DFT results

LDA run on orthorhombic Hf2ZrRu3Ge2Si (No. 38) (remark: doubtful: it includes the strain energy of another functional's geometry) finished: formation energy from the elements = -0.9 eV/atom
TPSS run on monoclinic RbAlS2 (No. 15) finished: formation energy from the elements = -1.4 eV/atom
HSE06 run on monoclinic Pt8AgPd3Ge4 (No. 8) finished: formation energy from the elements = -0.5 eV/atom
MACE-MPA-0 (machine-learned potential) run on CoPdNi3 (R3m) finished: formation energy from the elements = 0.1 eV/atom
PET-OMat-S (machine-learned potential) run on In2GaAs2Sb (P-3m1) finished: formation energy from the elements = 0.0 eV/atom
SevenNet-l3i5 (machine-learned potential) run on tetragonal Zr2N2O (No. 139) finished: formation energy from the elements = -2.1 eV/atom
SevenNet-0 (machine-learned potential) run on tetragonal Y5Ag (No. 123) finished: formation energy from the elements = -0.1 eV/atom
r²SCAN+rVV10 run on monoclinic Ti2Mo3 (No. 12) (remark: doubtful: it includes the strain energy of another functional's geometry) finished: formation energy from the elements = -0.1 eV/atom
revTPSS run on hexagonal Mg2NiAl3 (No. 194) finished: formation energy from the elements = -0.2 eV/atom
LDA run on rhombohedral Ta2W3Mo2 (No. 166) (remark: doubtful: it includes the strain energy of another functional's geometry) finished: formation energy from the elements = -0.1 eV/atom
r2SCAN run on orthorhombic Sr4Ag2Cu2BiAs3 (No. 44) finished: formation energy from the elements = -0.8 eV/atom
r2SCAN run on Pt5Ag3 (Cmmm) finished: formation energy from the elements = 0.0 eV/atom
PET-OMat-S (machine-learned potential) run on NiPtAl (Pnma) finished: formation energy from the elements = -0.7 eV/atom
PBEsol run on monoclinic Sn6Te3Se2 (No. 12) finished: formation energy from the elements = -0.2 eV/atom
LAK run on orthorhombic Fr3KBr4 (No. 65) finished: formation energy from the elements = -2.0 eV/atom
HSE06 run on tetragonal Ti3Sb (No. 140) (remark: doubtful: it includes the strain energy of another functional's geometry) finished: formation energy from the elements = -0.4 eV/atom
r2SCAN run on hexagonal MoSeTe (No. 186) (remark: doubtful: it includes the strain energy of another functional's geometry) finished: formation energy from the elements = -0.5 eV/atom
TPSS run on cubic Sr2SnBiO6 (No. 225) finished: formation energy from the elements = -2.0 eV/atom
HSE06 run on CeNi2Si2 (I4/mmm) (remark: doubtful: it includes the strain energy of another functional's geometry) finished: formation energy from the elements = -0.9 eV/atom
SevenNet-0 (machine-learned potential) run on hexagonal BaCdOS (No. 186) finished: formation energy from the elements = -1.7 eV/atom
r²SCAN+rVV10 run on rhombohedral SnGe3C6 (No. 160) finished: formation energy from the elements = 1.0 eV/atom
HSE06 run on hexagonal HfCrAs (No. 189) finished: formation energy from the elements = -0.4 eV/atom
HSE06 run on ZrReS4 (C2/m) (remark: doubtful: it includes the strain energy of another functional's geometry) finished: formation energy from the elements = -1.0 eV/atom
r²SCAN+SOC run on monoclinic Pt7Ag5 (No. 12) (remark: doubtful: it includes the strain energy of another functional's geometry) finished: formation energy from the elements = 0.0 eV/atom